We ran transition-state theory on HSE06-D3(BJ)//r2SCAN+rVV10 on Hf(NO3)4 adsorbed on a full inhibitor layer of bis(dimethylamino)dimethylsilane (bound by SiMe2(NMe2)2 + H* → SiC4H12N* + C2H7N; 2.1 per nm²) on a-SiO2 with a surface OH coverage of 4.1 per nm² (1.45 nm² supercell, gas pressure 10 Pa) (remark: not checked against measurements; one patch of a glass that a learned potential made; the slab has a lower form; with estimated vibrations) and found that its lg θ_eq for molecular adsorption at 250 °C, with no reactions considered is -9.7.

When a Zn atom (bonded to 3 O at 1.90 to 1.92 Å; 2.4 Å into the amorphous In3GaZn2O8 from the interface) in a stack of a-HfO2 on a-In3GaZn2O8 is calculated with HSE06 ΔSCF (remark: atoms' shifts narrowly missed their lab check; one small model of the interface), the Zn 2p XPS peak shift towards higher binding energy from the average position inside the amorphous In3GaZn2O8 is 0.78 eV.

We ran r2SCAN+rVV10 on a wurtzite Al0.67Sc0.33N(0001) film sandwiched between two Pt(111) electrodes under short-circuit boundary conditions (8 cation planes thick, ordered alloy with zigzag chains of the rarer cation, fcc Pt strained to fit the film, abrupt single-domain model, with 2/3 N added for each outermost cation at its top interface, polarized away from the top interface, at the interface that the polarization points away from) (remark: not checked against measurements; an electrode reconstructed) and found that its film–electrode spacing, measured from the outermost cations to the first electrode plane is 3.21 Å, its electrode rumpling (first atomic layer) is 0.91 Å, its QTAIM charge per unit area on the closer half of the electrode is 3.84 e/nm², its mean Bader charge q_Bader of the film's outermost N is -1.28 e and its maximum height of the film's N atoms above its outermost cation plane is 2.34 Å.

We ran r2SCAN+rVV10 with PBEsol's Born charges and ε∞ on perovskite BaSnO3 ((001) film at -1% biaxial strain, space group P4/mmm, pseudocubic axes a ≤ b, single domain at 0 K and fixed strain) (remark: not checked against measurements; functionals give different space groups) and found that its mean zero-frequency dielectric permittivity ε(0) is 17.7, its zero-frequency dielectric constant for E ⊥ film plane is 19.3, its ε_s along a is 16.9, its b-axis static dielectric constant is 16.9 and its c-axis static κ is 19.3.

When the reaction Ru(dmbd)(CO)* → Ru(CO)* + dmbd* on Ru(10-11) (dmbd: 2,3-dimethylbutadiene) is calculated with harmonic transition-state theory on r2SCAN+rVV10//rev-vdW-DF2 (remark: the same calculation in rev-vdW-DF2 missed its lab check on barriers; close to its periodic image, so may depend on the cell's size; a much lower path may exist; no saddle, and the path may rise further), the log10 of the forward rate coefficient in s⁻¹ at 200 °C is 1.0, the log10 of the forward rate coefficient in s⁻¹ at 300 °C is 3.1, the log10 of the forward rate coefficient in s⁻¹ at 400 °C is 4.6 and the log10 of the reverse rate constant in s⁻¹ at 300 °C, per site at unit coverages is 2.7.

When an isolated slab with 6 metal-atom layers built from bulk ferroelectric Pca21 ZrO2 in the (010) orientation (bulk P along [001], H2O surface density of 2 per 27 Å² on each of the two faces) is calculated with HSE06 on r2SCAN+rVV10 geometries (remark: not checked against measurements; sensitive to the arrangement of H; the k-mesh can miss a band edge), the average bulk-based EA of the two surfaces is 2.49 eV.

We ran r2SCAN meta-GGA on the As–vacancy complex (As(Ga)–V(Ga)) in gallium arsenide (GaAs) (ground-state structure at each charge state q) and found that its V_rel (q = 0) is -12.7 Å3, its minimum dE_f/dε over defect orientations for biaxial tensile strain in the (001) plane, charge state 0 is 53 meV/%, its maximum dE_f/dε over defect orientations for biaxial tensile strain in the (001) plane, charge state 0 is 81 meV/%, its lowest slope of formation energy vs. tensile strain among defect orientations, uniaxial stress along [110], charge 0 is 4 meV/% and its rate of change of the formation energy with uniaxial-stress tensile strain along [110], q = 0, highest value over orientations is 66 meV/%.

We ran optB88-vdW//r2SCAN+rVV10 on the reaction Hacac → acac* + H* (by O-H scission; Hacac = acetylacetone (enol)) on a-TiO2 with a surface OH coverage of 4.1 per nm² (simulation cell cross-section 1.46 nm²) (remark: not checked against measurements; one patch of a glass that a learned potential made) and found that its ΔE, separated reactants → adsorbed products is -1.33 eV.

We ran r2SCAN+rVV10 on a shorted capacitor of tetragonal (P4mm) PbTiO3 (001) between Ni-ended NiAl(001) electrodes (17 cation planes thick, ending in PbO, CsCl-type NiAl strained to fit the film, abrupt single-domain model, planes counted from the interface that the polarization points away from) (remark: not checked against measurements) and found that its layer-averaged cation Bader charge (cation layer 7) is 1.43 e, its layer-averaged cation Bader charge (cation layer 8) is 2.29 e, its layer-averaged cation Bader charge (cation layer 9) is 1.43 e, its layer-averaged cation Bader charge (cation layer 10) is 2.29 e, its layer-averaged cation Bader charge (cation layer 11) is 1.43 e and its layer-averaged cation Bader charge (cation layer 12) is 2.30 e.

When NdInO3 perovskite (orthorhombic Pnma, fully relaxed, pseudocubic setting with a ≤ b ≤ c) is calculated with DFT (PBEsol) (remark: not checked against measurements), the average M–X–M angle between connected octahedra is 140.6 ° and the maximum deviation of the cell angles from 90° is 3.1 °.

We ran r2SCAN+rVV10 on tetragonal (P42/nmc) HfO2 with Ca on 6.25% of the cation sites and compensating vacancies on 3.12% of the O sites (clamped to the polar phase's (001) plane at 0% biaxial strain, in its own lowest orientation, one quasi-random Hf30Ca2O62 cell) (remark: not checked against measurements; the tetragonal cell is distorted, and is tetragonal only on average) and found that its computed band gap E_g (counting any defect levels) is 4.6 eV.

We ran transition-state theory on optB88-vdW//r2SCAN+rVV10 on the reaction [C6H6N]* + HfI4 → I* + [C6H6N]HfI3 at a full inhibitor layer of aniline (bound by aniline + OH* → C6H6N* + H2O; 4.2 per nm²) on a-HfO2 with a surface OH coverage of 6.7 per nm² (1.19 nm² supercell, gas pressure 10 Pa) (remark: not checked against measurements; from a constrained structure, not a true saddle; one patch of a glass that a learned potential made; with estimated vibrations) and found that its activation energy for reaction out of the adsorbed state from the Arrhenius equation at 250 °C is 1.44 eV, its lg(k/s⁻¹) for the reaction starting from the adsorbed state, 250 °C is -1.9, its log10 of the reverse rate constant in s⁻¹ at 250 °C is 0.2 and its log10 of the reaction probability at 250 °C is -13.7.

When the asymmetric 26.5° grain boundary (7 -12 4)/(-13 -6 2) (Σ19) in CsCl-type RuAl is calculated with r2SCAN meta-GGA, the circumradius of the largest empty Delaunay sphere through the nuclei is 2.07 Å.

We ran binary-encounter-Bethe (BEB) theory on Hartree-Fock orbitals with an ωB97M-V threshold on gaseous NiI(NH2) (name: amidoiodonickel) (remark: not checked against measurements; Hartree-Fock's electronic state may differ from DFT's) and found that its total ionisation cross section σ_ion for 70 eV electrons is 10.9 Å², its total ionisation cross section σ_ion for 100 eV electrons is 10.3 Å², its total ionisation cross section σ_ion for 200 eV electrons is 8.15 Å², its total ionisation cross section σ_ion for 500 eV electrons is 4.91 Å² and its total ionisation cross section σ_ion for 1000 eV electrons is 3.04 Å².

When heavily doped InGaZnO4 (R3m) in which 1.4×10²¹ selenium atoms per cm³ replace 2.78% of the oxygen atoms (crystal with Ga and Zn in separate layers, periodic array of neutral dopants, site beside 1 Ga and 3 Zn, at the undoped r2SCAN lattice, site symmetry m, no spin-orbit coupling) is calculated with r2SCAN meta-GGA (remark: not checked against measurements; another form is close in energy, and other methods may prefer it), the CBM shift upon doping, with host-core alignment is 0.082 eV, the conduction-band-edge spectral weight after doping is 96 % and the Se contribution to the conduction band minimum is 1.3 %.

When LaAg2Si2 (I4/mmm) (at the r2SCAN equilibrium geometry) is calculated with LAK + Boltzmann transport with a constant mean free path (remark: the same calculation in r2SCAN missed its lab check), the normal Hall coefficient at 295 K (low field along a, negative for n-type conduction) is 4.69 ×10⁻¹⁰ m³/C, the R_H (ordinary, B → 0, B ∥ c, T = 295 K, negative if electron-like) is 1.32 ×10⁻¹⁰ m³/C and the ordinary Hall effect (OHE) coefficient averaged over orientations at 295 K (weak field, negative for electrons) is 3.57 ×10⁻¹⁰ m³/C.

When the 11 O atoms (those within 4 Å of the defect) at an O vacancy (charge +2; the missing O was bonded to 4 In; nearest metals In at 2.2 Å, In at 2.5 Å, In at 2.9 Å, In at 3.0 Å and In at 3.6 Å) in amorphous In2O3 is calculated with r2SCAN meta-GGA (remark: not checked against measurements; a learned potential made the glass; without the cell's charged background, about 0.2 eV higher per unit of positive charge), the mean initial-state O 1s core-level shift (CLS) in binding energy vs. the same atoms without the defect is 0.14 eV.

When the reaction RuClBr(g) + e⁻ → RuCl⁻(g) + Br(g) is calculated with ωB97M-V//ωB97X-D3(BJ) (remark: not checked against measurements), the reaction threshold energy from thermochemistry at 0 K is 1.94 eV.

We ran binary-encounter-Bethe (BEB) theory on Hartree-Fock orbitals with an ωB97M-V threshold on gaseous SiF2(SH) (name: difluoro(sulfanyl)silicon) (remark: not checked against measurements) and found that its total ionisation cross section σ_ion for 70 eV electrons is 7.80 Å², its total ionisation cross section σ_ion for 100 eV electrons is 7.77 Å², its total ionisation cross section σ_ion for 200 eV electrons is 6.41 Å², its total ionisation cross section σ_ion for 500 eV electrons is 3.91 Å² and its total ionisation cross section σ_ion for 1000 eV electrons is 2.41 Å².

We ran HSE06 hybrid DFT on Al(i) diffusion in germanium (Ge) (path: the lowest for long-range travel, charge +1) (remark: the same calculation in r2SCAN missed its lab check) and found that its lowest principal value of the elastic dipole difference, saddle point minus orientation-averaged ground state (positive = expansive) is -3.5 eV, its intermediate principal value of the saddle-point elastic dipole tensor relative to the orientation-averaged ground state (positive = expansive) is 4.3 eV and its highest principal value of the activation elastic dipole tensor (saddle point minus orientation-averaged ground state, positive for expansion) is 4.3 eV.

We ran optB86b-vdW on r2SCAN geometries on interstitial Zn in Ti5Si3 (P63/mcm) (remark: not checked against measurements) and found that its impurity formation energy of Zn with μ_Zn = E_bulk(Zn) is 1.11 eV.

When gaseous SiH3(nPr) (name: propylsilane) is calculated with PBE0-D3(BJ)//ωB97X-D3(BJ) (remark: not checked against measurements), the vertical ionization potential is 10.45 eV and the AIE is 9.48 eV.

When the gas-phase dissociative electron attachment e⁻ + AsMe2(iPr) → AsMe(iPr)⁻ + CH3 is calculated with B2GP-PLYP-D3(BJ)//ωB97X-D3(BJ) (remark: not checked against measurements), the reaction threshold energy from thermochemistry at 0 K is 1.95 eV.

We ran r2SCAN+rVV10 on rev-vdW-DF2 geometries on an ordered monolayer of the alcohol C4H10O (R-OH → RO* + H*, R = butyl, H* on a surface anion) on clean (111) facet of Cu2O (coverage 3.23 molecules nm⁻², 1 per surface cell) (remark: not checked against measurements; a non-stoichiometric surface may be more stable; protons moved, so the layer isn't quite the equation's product; includes a rearrangement of the surface) and found that its reaction energy per molecule relative to the uncoated surface and gas-phase molecules (negative = favorable) is -1.59 eV.

When the initial uptake of tricarbonyl(1,3-cyclohexadiene)ruthenium after the inhibitor acetylacetone (enol) (100 Pa; a full layer wherever it stays) on bare TiN(100) surface versus an amorphous SiO2 surface with 4.1 OH per nm² (precursor partial pressure 10 Pa) is calculated with transition-state theory on r2SCAN+rVV10 (no better than guessing on published processes) (remark: this method missed its lab check on sticking probabilities; first steps on ideal surfaces, not a film's selectivity; one patch of a glass that a learned potential made; the limits are for a further step that takes 1 s or no time; the slab has a lower form; this approach missed its lab check on selectivity; uptake on SiO2 may be too low; uptake on TiN(100) may be too low), the lower bound on log₁₀(r_TiN(100)/r_SiO2) at 150 °C is -33.9, the lower bound on log₁₀(r_TiN(100)/r_SiO2) at 250 °C is -27.6, the lower bound on log₁₀(r_TiN(100)/r_SiO2) at 350 °C is -23.4, the upper bound of the log10 uptake-rate ratio of TiN(100) to SiO2 at 150 °C is -26.1, the upper bound of the log10 uptake-rate ratio of TiN(100) to SiO2 at 250 °C is -19.0 and the upper bound of the log10 uptake-rate ratio of TiN(100) to SiO2 at 350 °C is -16.3.

When the reaction [C2H5O]* + Hf(NMe2)4 → NMe2* + [C2H5O]Hf(NMe2)3 (Hf(NMe2)4 = tetrakis(dimethylamido)hafnium) at a full inhibitor layer of ethanol (bound by EtOH + OH* → C2H5O* + H2O; 5.4 per nm²), less one molecule per cell, on a-Al2O3 with a surface OH coverage of 7.2 per nm² (simulation cell cross-section 1.11 nm²) is calculated with optB88-vdW//r2SCAN+rVV10 (remark: not checked against measurements; one patch of a glass that a learned potential made; the slab has a lower form), the ΔE, separated reactants → adsorbed products is -0.91 eV.

We ran RPBE on an isolated Ir adatom on Ir(111) with in-surface Au at a concentration of 1/4 ML (remark: the same calculation in r2SCAN+rVV10 missed its lab check on metal adatoms; the added element's arrangement is assumed) and found that its ΔE_ads from the free atom (negative = exothermic) is -4.916 eV.

We ran PBEsol on rescaled r2SCAN geometries (VASP) on S_C at a triple Shockley stacking fault (3SSF) of type (5,3) on (0001) in silicon carbide (SiC) (P6_3mc) (polytype 4H, Zhdanov indices listed towards the silicon face, defect charge 0, with respect to its h site in the unfaulted crystal) (remark: not checked against measurements; the charge may not stay on the guest; a lower structure may be missing) and found that its E_seg (cubic stacking, 0.9 Å from the fault midplane toward the cation face) is -0.719 eV, its site energy at 1.6 Å from the fault center toward the anion face (cubic stacking) is -1.024 eV and its site energy at 4.1 Å from the fault center toward the anion face (cubic stacking) is -1.117 eV.

When atomic Cl adsorbed on Si0.5Ge0.5(100)-(2×1), with one Cl on each dimer atom (adsorbate loading of 0.82 per nm²) is calculated with r2SCAN+rVV10 (remark: distant slab atoms move, so it may depend on the cell's size; one random arrangement of the alloy; a bond of the surface opens), the net Bader charge of the adsorbate is -0.74 e, the change in vacuum level on adsorption is -0.05 eV and the magnitude of the net Hirshfeld spin moment on the adsorbate is 0.09 Bohr magnetons.

We ran B2GP-PLYP-D3(BJ)//ωB97X-D3(BJ) on the gas-phase electron-impact dissociative ionization e + SiFClI → SiFCl⁺ + I + 2e (remark: not checked against measurements) and found that its reaction threshold energy from thermochemistry at 0 K is 11.33 eV.

We ran r2SCAN+rVV10 with spin–orbit coupling on an adatom of Ti on free-standing monolayer PdS2 (pentagonal) (remark: such values missed their lab check) and found that its transition level ε(+1/0) measured from the VBM is -0.92 eV, its transition level ε(+1/0) measured down from the CBM is 2.33 eV, its absolute (+1/0) transition level (vacuum level = 0) is -6.66 eV, its transition level ε(0/−1) measured from the VBM is 1.23 eV, its transition level ε(0/−1) measured down from the CBM is 0.19 eV and its absolute (0/-1) transition level (vacuum level = 0) is -4.52 eV.

When a surface Zn atom (bonded to 3 O, and to O of the adsorbate; 1.4 Å below the adsorbate-free surface's top heavy atom; one of 2 alike) beside reacted acetylacetone (enol) (split into C5H7O2 (on Zn) and H (on O)) on hydroxylated wurtzite ZnO(0001) (5.6 bridging OH/nm²) (coverage = 0.92/nm2) is calculated with r2SCAN on r2SCAN+rVV10 geometries (remark: the slab has an unscreened polarization field; other products may be lower), the atoms-in-molecules (AIM) charge on Zn in the ground state is 1.30 e, the Zn Bader charge (core-hole state, incl. hole charge) is 1.90 e and the spread of the Zn 2p3/2 initial-state shifts across like atoms (highest minus lowest) is 0.19 eV.